{"formula": "VZn7", "sg": "Fm-3m", "case": "Cr substituting for V, 1 in 4", "xc": "r2SCAN", "remark": "doubtful", "density of states N(E) averaged over approximately EF ± 0.4 eV [states/eV per atom]": 0.334, "spin polarization ratio near the Fermi energy [%]": -17.88, "cell spin magnetic moment [μ_B]": 2.96, "maximum local spin moment [μ_B]": 3.197}
{"formula": "BaMgCuAs2", "sg": "I-4m2", "xc": "PBEsol", "E_form [eV atom⁻¹]": -0.68}
{"formula": "IrGe4", "sg": "P3121", "xc": "BLYP", "density of states N(E) averaged over approximately EF ± 0.4 eV [states/eV per atom]": 0.245}
{"formula": "AlCu2Ni(100) slab", "sg": "I4/mmm", "case": "5.3-Å-thick slab", "xc": "PBEsol", "work function [eV]": 4.64}